{"compound": "khatyrkite (Al2Cu)", "lab value": "formation enthalpy -9.75 kcal/mol (298 K)", "method": "GGA-PBEsol", "formation energy [eV per atom]": -0.18}
{"compound": "Sr3PtIn3Sn2", "space_group": "P-62m, #189", "method": "mBEEF", "remark": "doubtful: it includes the strain energy of another functional's geometry", "formation energy [eV per atom]": -0.68}
{"compound": "IrRh2Co2Pt3", "space_group": "Fmmm", "method": "r²SCAN", "remark": "doubtful: it includes the strain energy of another functional's geometry", "formation energy [eV per atom]": -0.05}
{"compound": "Sc4As2SbSe", "space_group": "P2/m, #10", "method": "GGA-PBEsol", "formation energy [eV per atom]": -1.40}